formula; symmetry; system; method; remark; result
non-crystalline Ru60Al15C25; -; rapidly cooled from the liquid state; DFT-PBEsol; "some light atoms bonded to each other; not fully relaxed; a learned potential made the glass"; density 9.28 g/cm3
polar orthorhombic (Pca21) Hf0.25Zr0.75O2 with Ti on 6.25% of the cation sites; -; zero pressure, one Zr23Hf7Ti2O64 SQS; r2SCAN+rVV10; -; "density 6.935 g/cm3; effective phonon frequency of the polar modes 296 cm⁻¹"
tetragonal (P42/nmc) Hf0.5Zr0.5O2 with La on 6.25% of the cation sites, Y on 6.25% of the cation sites and compensating vacancies on 3.12% of the O sites; -; stress-free, one quasi-random Hf14Zr14La2Y2O62 cell; r2SCAN+rVV10; -; "density 7.973 g/cm3; effective phonon frequency of the polar modes 220 cm⁻¹"
P21/c-phase HfO2 with 6.25% of cation sites Y, 3.12% of cation sites Ce and 1.56% of O sites vacant to compensate charge; -; zero pressure, one Hf29Y2CeO63 SQS; r2SCAN+rVV10; -; "density 9.708 g/cm3; effective phonon frequency of the polar modes 335 cm⁻¹"
t-HfO2:Tb (P42/nmc) with 18.8% Tb on the cation sublattice and 4.69% charge-compensating V_O on the O sublattice; -; zero pressure, one Hf26Tb6O61 SQS; r2SCAN+rVV10; "the tetragonal cell is distorted, and is tetragonal only on average; nearer to cubic than to tetragonal"; "density 10.112 g/cm3; effective phonon frequency of the polar modes 238 cm⁻¹"
NiAl; Pm-3m; randomly distributed Zr_Al substitutional defects, defect-to-lattice-site ratio 6.1:100, corresponding to 12% of the aluminum positions; DFT-PBEsol; -; "density 6.32 g/cm3; ΔV/V0 vs. the defect-free crystal with equal site count (uncertainty ≥ 0.5 percentage points) 5.4 %"
Mo; Im-3m; randomly distributed Mg_Mo substitutional defects, defect-to-lattice-site ratio 3.0:100; DFT-PBEsol; -; "density 10.2 g/cm3; ΔV/V0 vs. the defect-free crystal with equal site count (uncertainty ≥ 0.5 percentage points) 0.2 %"
cation-codoped polar orthorhombic HfO2 containing Ca (3.12% of cation sites) and W (3.12% of cation sites); -; zero pressure, one Hf30CaWO64 SQS; r2SCAN+rVV10; -; "density 10.318 g/cm3; effective phonon frequency of the polar modes 306 cm⁻¹"
CoSi; P2_13; C atoms randomly occupying interstitial sites, c = 12.0/100 per lattice site, FM starting guess; DFT-PBEsol; "the interstitials may not be on their most stable site; the lattice partly rebuilt itself on relaxing; a cell changed shape, which a film might not allow; not fully relaxed"; "density 6.39 g/cm3; ΔV/V0 vs. the defect-free crystal with equal site count (uncertainty ≥ 0.5 percentage points) 10.6 %"
CoSi2; Fm-3m; randomly placed interstitial C atoms, 12.1 per 100 lattice sites, begun near sites of Co, with those atoms pushed between the sites instead; DFT-PBEsol; "the lattice partly rebuilt itself on relaxing; a cell changed shape, which a film might not allow; not fully relaxed; cells with the interstitials begun elsewhere end lower"; "density 5.01 g/cm3; ΔV/V0 vs. the defect-free crystal with equal site count (uncertainty ≥ 0.5 percentage points) 5.4 %"
TiSi2; Fddd; randomly placed Cr atoms on Ti sites, 2.9 per 100 lattice sites, or 9% of the Ti sites; DFT-PBEsol; -; "density 4.25 g/cm3; ΔV/V0 vs. the defect-free crystal with equal site count (uncertainty ≥ 0.5 percentage points) -1.3 %"
solid C8H18Cl2N2Sb2 (SMILES CC(C)(C)[N]1[Sb]2([Cl])=[Sb]1([Cl])[N]2C(C)(C)C); -; crystal of discrete molecules packed in P21/c, 12 f.u. in the primitive cell; rev-vdW-DF2; "the crystal's bond lengths may be wrong, to judge by measurements; the crystal's structure is less sure, from a coarse mesh"; "density 2.180 g/cm3; cell edge length parallel to the unique axis 14.364 Å"
m-ZrO2 in P21/c with S replacing anions on 1.56% of anion sites; -; variable-cell relaxation to zero stress, Zr32O63S supercell; r2SCAN+rVV10; -; "density 5.857 g/cm3; effective phonon frequency of the polar modes 341 cm⁻¹"
RhSi; Pnma; O atoms randomly occupying interstitial sites, defect-to-lattice-site ratio 12.0:100; DFT-PBEsol; a cell changed shape, which a film might not allow; "density 7.59 g/cm3; ΔV/V0 vs. the defect-free crystal with equal site count (uncertainty ≥ 0.5 percentage points) 9.2 %"
NiSi; Pnma; randomly placed Cu atoms on Ni sites, 3.1 per 100 lattice sites, or 6% of the Ni sites; DFT-PBEsol; -; "density 6.09 g/cm3; ΔV/V0 vs. the defect-free crystal with equal site count (uncertainty ≥ 0.5 percentage points) 0.4 %"
P42/nmc-phase HfO2 whose cation sites are 3.12% Al and whose anion sites are 1.56% H; -; zero pressure, one Hf31AlO63H SQS; r2SCAN+rVV10; the tetragonal cell is distorted, and is tetragonal only on average; "density 10.282 g/cm3; effective phonon frequency of the polar modes 259 cm⁻¹"